Task: estimate the HSE result for substitutional Fe on the Si site in 4H-SiC (4H polytype, charge -2, spin 2, on the hexagonal site of Si, about Cs symmetry, nucleus: C with 3 Si at 1.81 to 1.82 Å and 1 Fe at 2.05 Å, 2.05 Å from the atom with the most spin) (remark: sensitive to the k-mesh).
Answer: carbon-13 contact hyperfine coupling -2.37 MHz, dipolar ¹³C hyperfine coupling constant T (A∥ = a_iso + 2T) 1.30 MHz, net spin within the atom's Voronoi cell 0.034 electrons and s-projected spin magnetization within the atom's PAW sphere -0.002 electrons

Task: estimate the HSE result for interstitial C next to interstitial C in diamond (C) (charge +1, spin 1/2, about C2h symmetry, nucleus: C with 3 C at 1.33 to 1.35 Å, part of the defect and with the most spin, mean of 2 alike).
Answer: carbon-13 contact hyperfine coupling 19.0 MHz, dipolar ¹³C hyperfine coupling constant T (A∥ = a_iso + 2T) 36.3 MHz, net spin within the atom's Voronoi cell 0.297 electrons, s-projected spin magnetization within the atom's PAW sphere 0.009 electrons and p-projected spin magnetization within the atom's PAW sphere 0.192 electrons